[r2SCAN+rVV10] Li₃Ba₂Sb₄ (Ibam): magnetic moment per atom = 0.00 μ_B/atom
[r2SCAN+rVV10] BaCdSb2 (Imm2): magnetic moment per atom = 0.00 μ_B/atom
[r2SCAN+rVV10] Cs4SbCl (P4/mmm): magnetic moment per atom = 0.00 μ_B/atom
[DFT (r2SCAN)] TiNi₃Rh₃B₃ (P6₃mc): magnetic moment per atom = 0.00 μ_B/atom
[DFT (r2SCAN)] Sr₂Sb₂O₃Se₂ (C2): magnetic moment per atom = 0.00 μ_B/atom
[r2SCAN+rVV10] LaNi₂Ge₂ (I4/mmm): magnetic moment per atom = 0.00 μ_B/atom
[DFT (r2SCAN)] MnFeCo₃ (C2/m): magnetic moment per atom = 2.35 μ_B/atom
[DFT-PBE] KAuBr₄ (I4/mcm): magnetic moment per atom = 0.00 μ_B/atom
[DFT (r2SCAN)] YB₃O₆ (yttrium metaborate) (P2₁): magnetic moment per atom = 0.00 μ_B/atom
[HSE06+D3] HfGeS₃ (P2₁/m): magnetic moment per atom = 0.00 μ_B/atom
[DFT (r2SCAN)] CsTaWO6 (Imma): magnetic moment per atom = 0.00 μ_B/atom
[DFT (r2SCAN)] LaPt2Al (I41/amd): magnetic moment per atom = 0.00 μ_B/atom
[DFT (r2SCAN)] Mn₃Ni₅As₄ (Pm): magnetic moment per atom = 0.00 μ_B/atom
[DFT (r2SCAN)] NpTcB₄ (Cmmm) (remark: the magnetic order is undecided): magnetic moment per atom = 0.00 μ_B/atom
[r2SCAN+U] K2MnVO4 (Pc): magnetic moment per atom = 0.00 μ_B/atom
[DFT (r2SCAN)] HfNiSi₃ (Cmmm): magnetic moment per atom = 0.00 μ_B/atom
[r2SCAN+rVV10] NaAlF₄ (sodium aluminum tetrafluoride) (Cmcm): magnetic moment per atom = 0.00 μ_B/atom
[r2SCAN+U] Al2CrBO6 (P21): magnetic moment per atom = 0.00 μ_B/atom
[DFT (r2SCAN)] HfNi₄Cd (F4̄3m): magnetic moment per atom = 0.00 μ_B/atom
[DFT-PBEsol] LaAuSe₂ (P2/c): magnetic moment per atom = 0.00 μ_B/atom
[DFT (r2SCAN)] Nb2Mo2O11 (C2): magnetic moment per atom = 0.00 μ_B/atom
[r2SCAN+rVV10] CrS (chromium monosulfide) (R3̄): magnetic moment per atom = 0.00 μ_B/atom
[r2SCAN+rVV10] Rb₂AgCl₄ (P4/mmm): magnetic moment per atom = 0.00 μ_B/atom
[r2SCAN+rVV10] NiTa4Te4 (P4/m) (remark: the magnetic order is undecided): magnetic moment per atom = 0.06 μ_B/atom